HfNiO6Y2 (P21/c), (11-2) slab; r2SCAN+U; γ_surf 1.41 J m⁻²
Ir4Mn3Os2 (I4/mmm), (107) slab; DFT-r2SCAN; γ_surf 2.62 J m⁻²
ordered GeTe0.5Se0.5 (R3m), (11-20) slab; DFT-r2SCAN; γ_surf 0.34 J m⁻²
As2SSe2 (C2/m), (40-1) slab; r2SCAN+D4; γ_surf 0.24 J m⁻²
La2P7Pd12 (P-6), (21-31) slab; r2SCAN+rVV10; γ_surf 1.29 J m⁻²
Cd2PbTe4 (I-42m), (001) slab; r2SCAN+rVV10; γ_surf 0.29 J m⁻²
LiBaCuTe2 (Fddd), (013) surface; DFT-r2SCAN; γ_surf 0.28 J m⁻²
Hf5Sn4 (P63/mcm), (10-12) slab; DFT-r2SCAN; γ_surf 1.47 J m⁻²